LDA run on laurite (RuS2), (110) surface plane, 7.9 Å thin film finished: electron affinity χ = 4.86 eV